crystal, symmetry, theory, remark, formation energy per atom [eV per atom]
ordered NbSe0.75S1.25, Cm, PET-OMat-S (machine-learned potential), doubtful: it includes the strain energy of another functional's geometry, -0.92
ScCsO2, R-3m, DFT (PBEsol), -, -2.67
In3Al4P4As3, R3m, PET-OMat-S (machine-learned potential), -, -0.39
W4Si3C, Fmm2, DFT (r2SCAN), -, 0.19
ordered In0.375Ga0.625Sb, I-4m2, DFT (LDA), -, -0.11
TaHf3CN3, Pm-3m, SevenNet-l3i5 (machine-learned potential), -, -1.42
Cd2Ca2Sr2As2SbP, Cm, SevenNet-0+D3(BJ) (machine-learned potential), -, -0.95
ordered PbSe0.5Te0.5, Pmm2, PET-OMat-S (machine-learned potential), -, -0.47